First-principles data

crystal  space group  case  theory  result
KLi4Br5  No. 82  -  r2SCAN  theoretical smallest direct band-gap energy Eg,dir 5.30 eV
SrZn2  No. 63  no spin  r2SCAN  ρ_calc 4.54 g/cm^3; atomization energy per atom 1.60 eV per atom; DOS at the Fermi level 0.58 per eV per atom
V5Si3C Nowotny phase  -  -  r2SCAN  ρ_calc 5.47 g/cm^3; energy above the lowest-energy combination of other phases 23 meV per atom; atomization energy per atom 5.64 eV per atom; DOS at the Fermi level 0.73 per eV per atom
K2Pt3Se4  Fmmm  -  HSE06  theoretical smallest direct band-gap energy Eg,dir 1.95 eV